Calculations on Mg1 O6 Zn5 in C222 (+3% uniaxial strain along [001]) with SevenNet-0 (machine-learned potential) yield an E(ε) − E(0) of 1.864 meV/atom and a uniaxial normal stress (compression negative) of 1.717 GPa.

Calculations on C1 Ge2 Si2 Sn1 in P3m1 (-3% uniaxial strain along [0001]) with WC yield an E(ε) − E(0) of 10.43 meV/atom and a uniaxial normal stress (compression negative) of -5.694 GPa.

Calculations on Fe1 Ni2 Pt1 in Pmma (+1.2% uniaxial strain along [100]) with PET-OMat-S (machine-learned potential) yield an E(ε) − E(0) of 1.389 meV/atom and a uniaxial normal stress (compression negative) of 2.913 GPa.

Calculations on ordered Ba<sub>0.5</sub>Sr<sub>0.5</sub>ZrO<sub>3</sub> in R3m (+0.75% biaxial strain in the (0001) plane) with MACE-MPA-0 (machine-learned potential) yield an E(ε) − E(0) of 1.402 meV/atom and an average in-plane stress (tensile positive) of 1.964 GPa.

Calculations on strontium aluminum niobate in P4/mmm (+1.6% biaxial strain in the (001) plane, other dimensions held) with LDA yield an E(ε) − E(0) of 8.421 meV/atom and an average in-plane stress (tensile positive) of 7.167 GPa.

Calculations on Al1 B2 N3 in P6<sub>3</sub>mc (-0.5% biaxial strain in the (0001) plane) with PBEsol yield an E(ε) − E(0) of 0.840 meV/atom and an average in-plane stress (tensile positive) of -3.516 GPa.

Calculations on platinum disulfide in P-3m1 (+1.6% biaxial strain in the (0001) plane) with LDA yield an E(ε) − E(0) of 6.832 meV/atom and an average in-plane stress (tensile positive) of 4.309 GPa.

Calculations on ordered Hf<sub>0.25</sub>Ti<sub>0.75</sub>O<sub>2</sub> in Cmmm (+2% uniaxial strain along [100]) with PET-OMAD-S (machine-learned potential) yield an E(ε) − E(0) of 4.929 meV/atom and a uniaxial normal stress (compression negative) of 7.150 GPa.

With SevenNet-l3i5+D3(BJ) (machine-learned potential), we obtain for rutile tin dioxide in P4<sub>2</sub>/mnm (+2% uniaxial strain along [001]) an E(ε) − E(0) of 4.050 meV/atom and a uniaxial normal stress (compression negative) of 5.198 GPa.

With PET-OMAD-S (machine-learned potential), we obtain for BaSrPt2As2 in P-3m1 (-1% uniaxial strain along [11-20]) an E(ε) − E(0) of 0.489 meV/atom and a uniaxial normal stress (compression negative) of -0.609 GPa.

With CHGNet 0.3.0 (machine-learned potential), we obtain for NaNO2 in Imm2 (+0.8% uniaxial strain along [010]) (remark: doubtful: it relaxed to a cell whose proportions differ from the given one's by over 8%) an E(ε) − E(0) of 0.122 meV/atom and a uniaxial normal stress (compression negative) of 0.360 GPa.

Calculations on Cd1 Ge1 S2 in I4/mcm (+3.6% biaxial strain in the (001) plane, other dimensions held) with PBE (remark: doubtful: it includes the strain energy of another functional's geometry) yield an E(ε) − E(0) of -11.38 meV/atom.

With PBEsol, we obtain for 3R-copper indium oxide (+1% biaxial strain in the (10-10) plane) an E(ε) − E(0) of 2.136 meV/atom.

With rev-vdW-DF2, we obtain for B3PAs2 in Imm2 (+2.4% biaxial strain in the (100) plane, other dimensions held) an E(ε) − E(0) of 16.80 meV/atom and an average in-plane stress (tensile positive) of 8.072 GPa.

Calculations on Sr2PtTeO6 in I4/m (+1.5% biaxial strain in the (100) plane) with PBE yield an E(ε) − E(0) of 3.747 meV/atom and an average in-plane stress (tensile positive) of 2.987 GPa.

Calculations on α-quartz silica in P3<sub>2</sub>21 (+2% uniaxial strain along [1-100]) with CHGNet 0.3.0+D3(BJ) (machine-learned potential) yield an E(ε) − E(0) of 1.009 meV/atom and a uniaxial normal stress (compression negative) of 1.252 GPa.